{"compound": "Al1 As1 B5 P5", "space_group": "P3m1", "method": "PET-OMAD-S (machine-learned potential)", "volume [Å³ per atom]": 13.1}
{"compound": "BaPt2Si", "space_group": "P63/mmc", "method": "r2SCAN", "volume [Å³ per atom]": 22.8}
{"compound": "Co1 Fe2 Se4", "space_group": "C2/m", "method": "HSE06", "remark": "doubtful", "volume [Å³ per atom]": 18.3}
{"compound": "Ni8Ga", "space_group": "I4/mmm", "method": "r2SCAN", "volume [Å³ per atom]": 10.8}
{"compound": "Hf1 Mo1 Ta4", "space_group": "Amm2", "method": "TM", "volume [Å³ per atom]": 18.0}
{"compound": "As2 S3 Sb4 Te1", "space_group": "Cm", "system": "uniaxial [010] strain of +0.8%", "method": "r2SCAN+D3(BJ)", "volume [Å³ per atom]": 26.1}
{"compound": "Ag2 Se2 Sn1 Te1", "space_group": "Cmc2₁", "system": "under an applied pressure of 1.5 GPa", "method": "r2SCAN", "volume [Å³ per atom]": 28.8}
{"compound": "Co1 Ni1 Pd2 Si4", "space_group": "Pm", "method": "r2SCAN", "volume [Å³ per atom]": 13.3}
{"compound": "Cd3 S1 Te2", "space_group": "Imm2", "system": "under biaxial strain of -2% in the (001) plane", "method": "PBEsol", "volume [Å³ per atom]": 30.1}
{"compound": "Al5 Mn2 Ta1 Ti1", "space_group": "Cm", "method": "PET-OMat-S (machine-learned potential)", "volume [Å³ per atom]": 14.6}
{"compound": "Sb1 Ta5", "space_group": "P2/m", "method": "SevenNet-l3i5 (machine-learned potential)", "remark": "doubtful: it relaxed to a cell whose proportions differ from the given one's by over 8%", "volume [Å³ per atom]": 18.7}
{"compound": "Cs1 Cu2 H3 O10 S2", "space_group": "C2/m", "method": "PBEsol", "volume [Å³ per atom]": 12.6}